| Formula | Symmetry | Method | Remark | Bulk/shear modulus ratio | Longitudinal wave velocity [km s⁻¹] | Transverse wave speed cT [km s⁻¹] | vm [km s⁻¹] | θD [K] | κ_min [W/m·K] |
|---|---|---|---|---|---|---|---|---|---|
| Sc2Co6B | I4/mmm | r²SCAN | metallic, and in good metals electrons carry most of the heat | 2.40 | 5.87 | 3.04 | 3.40 | 444 | 1.3 |
| Sr2BiAlTe5 | Cmc21 | r2SCAN+rVV10 | - | 1.95 | 3.23 | 1.78 | 1.98 | 183 | 0.36 |
| In3AsSe3 | Cm | r2SCAN+rVV10 | - | 1.97 | 3.23 | 1.78 | 1.98 | 192 | 0.40 |
| K2Zn4Mn2Si4O15 | Imm2 | r2SCAN+U | - | 3.08 | 6.47 | 3.08 | 3.46 | 431 | 1.2 |
| NiCo3(PO4)4 | Pm | r2SCAN+U | - | 1.16 | 6.01 | 3.81 | 4.19 | 562 | 1.5 |
| Mg4Ir7Si6 | Im-3m | r²SCAN | metallic, and in good metals electrons carry most of the heat | 2.07 | 5.40 | 2.93 | 3.27 | 396 | 1.0 |
| Ag8GaAl4 | Amm2 | r²SCAN | metallic, and in good metals electrons carry most of the heat | 2.87 | 4.35 | 2.12 | 2.38 | 278 | 0.73 |
| VMnAs2 | Pnnm | r²SCAN | metallic, and in good metals electrons carry most of the heat | 1.31 | 5.08 | 3.13 | 3.45 | 400 | 0.96 |
| Ti2CoRh2CuAl2 | P-4m2 | r²SCAN | metallic, and in good metals electrons carry most of the heat | 2.23 | 6.33 | 3.35 | 3.75 | 468 | 1.3 |
| Ba6SbTe2I3 | C2/m | r2SCAN+rVV10 | metallic, and in good metals electrons carry most of the heat | 1.88 | 3.06 | 1.71 | 1.90 | 161 | 0.29 |
| Cu3GeO4 | Cm | r²SCAN | - | 3.26 | 4.89 | 2.28 | 2.57 | 337 | 1.0 |
| K4GeO4 | P21/c | r²SCAN | - | 3.64 | 4.14 | 1.86 | 2.09 | 236 | 0.63 |
| HgSnSe | Cmcm | r2SCAN+rVV10 | metallic, and in good metals electrons carry most of the heat | 2.27 | 2.30 | 1.21 | 1.36 | 134 | 0.29 |
| C12H14CuN4O4 | Fdd2 | r2SCAN+rVV10 | - | 2.57 | 3.51 | 1.78 | 1.99 | 281 | 0.88 |
| Y4Pd12Al | Im-3m | r²SCAN | metallic, and in good metals electrons carry most of the heat | 3.06 | 4.60 | 2.19 | 2.47 | 284 | 0.75 |
| Mg2Ni3Ge | P63/mmc | r²SCAN | metallic, and in good metals electrons carry most of the heat | 1.77 | 6.13 | 3.48 | 3.87 | 485 | 1.3 |
| Pd2PtCu5 | I4/mmm | r²SCAN | metallic, and in good metals electrons carry most of the heat | 3.39 | 4.65 | 2.14 | 2.41 | 306 | 0.90 |
| FeSiF6 | P-1 | r2SCAN+U | - | 1.29 | 4.38 | 2.71 | 2.99 | 394 | 1.1 |
| Sr2MgIn3Sn4 | P-4m2 | r²SCAN | metallic, and in good metals electrons carry most of the heat | 7.36 | 2.96 | 1.00 | 1.14 | 109 | 0.28 |
| LaYNi | P21/m | r²SCAN | metallic, and in good metals electrons carry most of the heat | 2.00 | 3.27 | 1.79 | 2.00 | 199 | 0.43 |
| Rh7Ge | Fm-3m | r²SCAN | metallic, and in good metals electrons carry most of the heat | 2.00 | 6.05 | 3.32 | 3.70 | 459 | 1.2 |
| Gd2Tl | P63/mmc | r²SCAN | metallic, and in good metals electrons carry most of the heat | 2.02 | 3.01 | 1.64 | 1.83 | 177 | 0.37 |
| Y3Pt2Au | P4/mmm | r²SCAN | metallic, and in good metals electrons carry most of the heat | 2.96 | 3.85 | 1.86 | 2.09 | 222 | 0.54 |
| ZrCu7Ga5 | Imm2 | r²SCAN | metallic, and in good metals electrons carry most of the heat | 1.84 | 5.34 | 3.00 | 3.34 | 416 | 1.1 |